Simulation summary

| Crystal | Symmetry | System | Method | Remark | Result |
|---|---|---|---|---|---|
| TaW2Mo | Immm, No. 71 | (010) facet, 8.9 Å film | r2SCAN+SOC | - | density of states N(E) averaged over approximately E_F ± 0.2 eV 0.608 states/eV per atom |
| BaIrRh2In4 | R-3m, No. 166 | - | OFR2 | - | density of states N(E) averaged over approximately E_F ± 0.2 eV 0.541 states/eV per atom |
| double perovskite Sr2CuOsO6 | - | - | r2SCAN+D3(BJ)-ATM | - | density of states N(E) averaged over approximately E_F ± 0.2 eV 0.330 states/eV per atom; spin polarization ratio near the Fermi energy 69.42 %; largest atomic spin magnetic moment 0.828 Bohr magnetons |
| Nb2Fe | I4/mmm, No. 139 | (100) facet, 6.2 Å film | r²SCAN | - | density of states N(E) averaged over approximately E_F ± 0.2 eV 1.115 states/eV per atom; spin polarization ratio near the Fermi energy -0.84 %; largest atomic spin magnetic moment 2.928 Bohr magnetons |
| ordered Zr0.8Ti0.2C | I4/mmm, No. 139 | (001) facet, 11.5 Å film | HSE06 | - | density of states N(E) averaged over approximately E_F ± 0.2 eV 0.114 states/eV per atom |
| LaRhSb2 | P4/nmm, No. 129 | (100) facet, 13.1 Å film | HSE06 | - | density of states N(E) averaged over approximately E_F ± 0.2 eV 0.504 states/eV per atom |
| Sc5Sb4Te | I4/m, No. 87 | (001) facet, 5.8 Å film | r²SCAN | - | density of states N(E) averaged over approximately E_F ± 0.2 eV 0.440 states/eV per atom |
| AlTiSiN | P63mc | (11-20) surface, 7.1 Å film | SOGGA | doubtful: the cells may differ in a second way, such as a distortion that only some of them made, so their differences needn't come from the stated change | density of states N(E) averaged over approximately E_F ± 0.2 eV 0.478 states/eV per atom |